## amorphous indium gallium oxide with an atomic In:Ga ratio of 1:1, O atom (bonded to 3 Ga; 2.16 Å from the defect) at interstitial H (charge +1; as a hydroxyl; nearest metals In at 2.7 Å, In at 2.7 Å, In at 2.9 Å, Ga at 2.9 Å and In at 3.0 Å)
r2SCAN meta-GGA results
remark: such values missed their lab check; a learned potential made the glass
¹⁷O QCC (C_Q): 4.18 MHz
asymmetry parameter η of the electric field gradient tensor: 0.26

## the gas-phase reaction ScCl3(py) → ScCl3 + pyridine, py: pyridine
CCSD(T)//PBE0-D3(BJ) results
remark: not checked against measurements
bond dissociation energy at 298 K (as an enthalpy): 178.7 kJ/mol

## gas-phase reaction [Mg(NH2)2]2 → 2 Mg(NH2)2
PBE0-D3(BJ) results
remark: not checked against measurements
Δ_dissH(298 K): 259.4 kJ/mol
reaction entropy at 298 K and 1 bar: 180 J/(mol K)

## adsorbed F atom on O-precovered Ir(111), O precoverage 7.8 × 10¹⁴ cm⁻², 1.03 nm² cell
r2SCAN+rVV10//rev-vdW-DF2 results
remark: the same calculation in rev-vdW-DF2 missed its lab check on clean surfaces
binding energy to the surface (negative if bound): -3.19 eV
change in adsorbate binding energy from the clean surface (positive = weakened, negative = strengthened): 0.33 eV

## gaseous Ru(CO)2, name: dicarbonylruthenium
r2SCAN-D4//ωB97X-D3(BJ) results
singlet–triplet splitting ΔE_ST (triplet minus singlet, no ZPE): 0.15 eV

## Cu (Fm-3m), substitutional Si on the Cu site at the (111) extrinsic stacking fault
r2SCAN meta-GGA results
remark: not checked against measurements
E_seg at the site nearest the fault plane, negative for binding: -0.091 eV

## amorphous Al2O3 with 7.2 OH per nm², reaction [C6H5N]H* + MoO2Br2 → [C6H5N]MoO2Br* + HBr at a full inhibitor layer of aniline (bound by aniline + OH* → C6H6N* + H2O; 4.5 per nm²), less one molecule per cell,, 1.11 nm² cell, gas at 10 Pa
transition-state theory on rev-vdW-DF2//r2SCAN+rVV10 results
remark: not checked against measurements; one patch of a glass that a learned potential made; the slab has a lower form; with estimated vibrations
Arrhenius E_a of the reaction from the adsorbed state at 400 °C: 1.05 eV
lg(k/s⁻¹) for the reaction starting from the adsorbed state, 400 °C: 5.4
common logarithm of the rate coefficient for the reverse process (per second) at 400 °C: 9.3
log10 of the reactive sticking probability at 400 °C: -8.9

## α-cristobalite SiO2(101) surface with 4.9 single silanol groups per nm², C atom (in a molecule with no bond to the surface; bonded to 3 H and S) of intact adsorbed MeSO3H, coverage 0.61 per nm²
HSE06 ΔSCF on r2SCAN+rVV10 geometries results
remark: its lab check passed, but had no case like this
C 1s XPS binding energy referred to the vacuum level of the surface before adsorption and calibrated to a single measured peak: 291.36 eV

## Si dangling bond backed by two Si and one Ge near the SiO2/Si0.5Ge0.5(001) interface, with the Si0.5Ge0.5 strained to Si, 0.8 Å into the Si0.5Ge0.5 from interface 2, total charge 0, reaction: Si• + H2O → Si-OH + H
r2SCAN meta-GGA results
remark: one path at one site in one model; the released atom ends up bonded, not free; not checked against measurements
forward activation energy: 1.04 eV
activation energy for the reverse reaction, E_a,r: 1.65 eV
E_FS − E_IS: -0.60 eV

## gas-phase reaction SnMe3(NiPr2) → SnHMe3 + iPrN=CMe2
PBE0-D3(BJ) results
remark: not checked against measurements
enthalpy of activation at 298 K (one step): 226.0 kJ/mol
single-step entropy of the transition state relative to the reactants at 298 K and 1 bar: -9 J/(mol K)

## bixbyite In2O3 (Ia-3), sulfur dopant on an oxygen site (SO), net spin 1 μB at charge +1 and 0 μB at charge 0
HISS results
remark: one charge is never the lowest (negative U); the host also self-traps holes; such values missed their lab check
vertical emission energy for radiative capture of a hole by the defect in charge state 0: 0.36 eV
vertical excitation energy from the VBM to the defect level, initial charge state +1: 2.93 eV

## third transition state in the aqueous cleavage of the Si-F bond of Si(OH)F2-F by water, 3 further explicit waters, in pure water, associative path; at this point: Si-F breaks
ωB97M-V/SMD//B3LYP-D4 results
Wiberg bond index of the Si–F bond to the leaving group: 0.17
net atomic charge of the silicon centre from intrinsic atomic orbitals: 2.02 e
q_IAO(leaving F): -0.63 e

## ionizing electron collision that splits a free PCl molecule to give Cl + P⁺ + 2e
CCSD(T)//ωB97X-D3(BJ) results
remark: not checked against measurements
0 K thermochemical threshold energy: 13.68 eV

## InGaZnO4 (P2/m), rhodium dopant on a gallium site (RhGa), with its cations ordered, net spin 1 μB at charge +1 and 2 μB at charge 0
HSE06 hybrid DFT results
remark: such energies were too low in their lab check
photon energy of vertical emission on electron capture at charge +1, if radiative: 0.32 eV
vertical photoionisation energy for electron release from charge state 0: 2.65 eV
vertical emission energy for radiative capture of a hole by the defect in charge state 0: 0.37 eV
vertical excitation energy from the VBM to the defect level, initial charge state +1: 2.70 eV

## reaction 3/2 Zn(C2H5)2(g) + 1/2 [RhCl3]2(g) → Rh(s) + 3/2 ZnCl2(g) + 3/2 C2H4(g) + 3/2 C2H6(g)
rev-vdW-DF2 results
remark: this method missed its lab check, putting depositions too far uphill
reaction energy (electronic): -3.90 eV
reaction free energy at 200 °C with each gas at 1 bar: -5.40 eV
reaction free energy at 300 °C with each gas at 1 bar: -5.69 eV
reaction free energy at 400 °C with each gas at 1 bar: -5.97 eV

## Si2H6 adsorbed on Mo(110) with an Br precoverage of 6.2 nm⁻², 1.12 nm² cell
r2SCAN+rVV10//rev-vdW-DF2 results
remark: the same calculation in rev-vdW-DF2 missed its lab check on clean surfaces; an adsorbed state may be short-lived; only a state on top of the layer, and a chemisorbed one may have been missed; it may split as it lands
binding energy to the surface (negative if bound): -0.37 eV

## Te–Hf pair (neutral atoms, isolated), lowest electronic state found, positive if the Hf end is positive
scalar-relativistic r2SCAN results
dipole at 0.4 Å internuclear separation: 2.47 D
dipole at 0.45 Å internuclear separation: 3.10 D
dipole at 0.5 Å internuclear separation: 4.32 D
dipole at 0.6 Å internuclear separation: 6.03 D
dipole at 0.7 Å internuclear separation: 5.29 D
dipole at 0.8 Å internuclear separation: 4.62 D

## gas-phase ligand exchange Ir(acac)(cod) + AlH3 → IrH(cod) + AlH2(acac), acac: acetylacetonate, cod: 1,5-cyclooctadiene
ωB97M-V//ωB97X-D3(BJ) results
remark: not checked against measurements
H(TS) − ΣH(isolated starting reactants) at 298 K for step 2 of 2 on the singlet path: -172.0 kJ/mol

## Al occupying a single Si vacancy 1.4 Å below the MnP-type RhSi(011) surface with Si termination, axes b < a < c
rev-vdW-DF2 results
remark: this method missed its lab check on pure metals
formation energy of substitutional Al on the Si site (referenced to the elemental solids): 0.34 eV
segregation energy relative to the equivalent site 4.2 Å below the surface (negative if this site is favored): 0.12 eV

## amorphous indium gallium oxide with an atomic In:Ga ratio of 1:5, Ga atom (bonded to 4 O; to 5 O without the defect; 2.17 Å from the defect) at an O vacancy (charge 0; the missing O was bonded to 3 Ga; nearest metals Ga at 1.5 Å, Ga at 1.6 Å, Ga at 2.2 Å, Ga at 3.5 Å and Ga at 3.9 Å)
r2SCAN meta-GGA results
remark: such values missed their lab check; a learned potential made the glass
⁷¹Ga quadrupolar coupling constant C_Q: -12.8 MHz
asymmetry parameter η of the electric field gradient tensor: 0.80

## Si-terminated fluorite CoSi2(111) / CsCl-type RhAl(110) junction, listed from the bottom up, strained by up to 2%, each crystal's close-packed rows turned from the last one's by 9°
DFT (PBEsol) results
remark: the same calculation in r2SCAN missed its lab check; an idealized interface
work of adhesion (W_adh) between the lower CoSi2 slab and the upper RhAl slab: 2.76 J/m2

## gas-phase dissociative ionization e⁻ + Ir(MeCp)(chd) → Ir(MeCp) + chd⁺ + 2 e⁻, chd: 1,3-cyclohexadiene
r2SCAN-D4//ωB97X-D3(BJ) results
remark: not checked against measurements
0 K thermochemical threshold energy: 12.56 eV

## Be_Sn defect in a free-standing 1T-SnS2 monolayer
rev-vdW-DF2 results
remark: one charge is never the lowest in HSE06 (negative U); such values missed their lab check
acceptor level (0/-1) above E_v: 2.02 eV
acceptor level (0/-1) below E_c: -0.54 eV
ε(0/-1) vs. vacuum: -4.92 eV
double acceptor level (-1/-2) above E_v: 1.56 eV
double acceptor level (-1/-2) below E_c: -0.08 eV
ε(-1/-2) vs. vacuum: -5.38 eV

## amorphous multicomponent oxide with In, Ga and Zn cations in a mole ratio of 5:1:6, Zn atom (bonded to 5 O; 3.89 Å from the defect) at an O vacancy holding one H (charge +1; as H on metal; the missing O was bonded to 1 In, 1 Ga and 1 Zn; nearest metals Ga at 1.8 Å, In at 2.0 Å, Zn at 2.8 Å, In at 3.4 Å and Zn at 3.7 Å)
HSE06 on r2SCAN geometries results
remark: such values missed their lab check; a learned potential made the glass
nuclear quadrupole coupling constant C_Q of ⁶⁷Zn: -13.3 MHz

## dissociation of adsorbed CH3NH2 to adsorbed CH2NH2 and H on Sc/Si-terminated ScSi(010) (unit cell with c < a < b)
harmonic transition-state theory on rev-vdW-DF2 results
remark: this method missed its lab check on barriers; the program warned about an electronic state
log10 of the forward rate coefficient in s⁻¹ at 200 °C: 1.3
log10 of the forward rate coefficient in s⁻¹ at 300 °C: 3.1
log10 of the forward rate coefficient in s⁻¹ at 400 °C: 4.4

## amorphous Ga-Zn oxide (Ga:Zn = 2:1), Ga atom (bonded to 4 O; 3.58 Å from the defect) at interstitial H (charge -1; as H on metal; nearest metals Ga at 1.7 Å, Ga at 1.8 Å, Ga at 3.2 Å, Ga at 3.3 Å and Ga at 3.6 Å)
r2SCAN meta-GGA results
remark: not checked against measurements; a learned potential made the glass; usually not the lowest form at this charge; includes a lasting rearrangement of the glass; without the cell's charged background, about 0.2 eV higher per unit of positive charge; with the core hole its sign may differ
initial-state ΔBE(Ga 1s) vs. the Ga mean in the defect-free film: 0.09 eV
initial-state Ga 1s core-level shift (CLS) from the same atom's binding energy in the pristine structure: 0.05 eV

## wurtzite AlN (P63mc), vacancy of Al next to a vacancy of N, charge +3, spin 3/2, about Cs symmetry, nucleus: N with 3 Al at 1.88 to 1.90 Å, with the most spin, mean of 3 alike
HSE06 hybrid DFT results
remark: a state with opposed spins is lower; the ground state is unsure
¹⁴N isotropic hyperfine coupling constant: 8.60 MHz
axial part b of the ¹⁴N hyperfine interaction (A∥ = a_iso + 2b): 12.6 MHz
e²Qq/h (¹⁴N): 5.80 MHz
η_Q: 0.02
integrated spin magnetization in the atom's Voronoi volume: 0.857 electrons
N_s↑ − N_s↓ in the atom's PAW sphere: 0.020 electrons

## Si(100)-(2×1), with one H on each dimer atom, etch step F2(g) → F (on a further Si and a further Si) + F (on the site's own Si), with the surface's Si-Si and Si-Ge parted (the first reaction of F2 near the Si-Ge back bond of (*Ge)2(*GeH)SiH; Ge in place of three of the site's Si neighbours), 1.18 nm² cell
HSE06-D3(BJ)//r2SCAN+rVV10 results
remark: not checked against measurements
reaction energy relative to the separated reactants: -5.55 eV

## Mg–V pair (neutral atoms, isolated), lowest electronic state found, classical scattering by the repulsive part of the potential, by centre-of-mass energy
scalar-relativistic ωB97M-V results
remark: not checked against measurements
transport cross section at 100 eV: 3.04 Å²
transport cross section at 300 eV: 1.64 Å²
transport cross section at 1000 eV: 0.730 Å²
transport cross section at 3000 eV: 0.327 Å²

## the gas-phase dissociative ionization e⁻ + Ti(NH2) → Ti + NH2⁺ + 2 e⁻
CCSD(T)//ωB97X-D3(BJ) results
remark: not checked against measurements; a ground state's spin is unsure
0 K thermochemical threshold energy: 14.38 eV

## Sb adatom defect on a suspended 1T-PtS2 monolayer
dielectric-dependent range-separated hybrid r2SCAN results
remark: a charge is only barely stable
thermodynamically stable charge state with the Fermi level at mid-gap: 0.00 e
most positive stable charge state: 2 e
lowest stable charge state: -1 e

## gaseous La(OMe)3, name: trimethoxolanthanum
ωB97M-V//ωB97X-D3(BJ) results
proportion of O 2p character in the vertically ionised molecular orbital: 76 %
proportion of H 1s character in the vertically ionised molecular orbital: 14 %
proportion of C 2p character in the vertically ionised molecular orbital: 5 %
r_rms (ionized orbital, vertical ionization): 1.5 angstrom